DFT results

baddeleyite-type hafnium dioxide, pair made of a silicon dopant on a hafnium site and a carbon dopant on an oxygen site, charge -1, spin 1/2, on the O site with 4 Hf at a mean 2.20 Å, about C1 symmetry, nucleus: Hf with 6 O at 2.05 to 2.30 Å and 1 C at 2.51 Å, 2.51 Å from the atom with the most spin | PBEsol on HSE06 geometries (remark: this charge is never the stable one; the isotropic part lacks core polarization) | isotropic ¹⁷⁷Hf hyperfine coupling a 18.1 MHz | axial ¹⁷⁷Hf hyperfine coupling b (A∥ = a + 2b) 2.49 MHz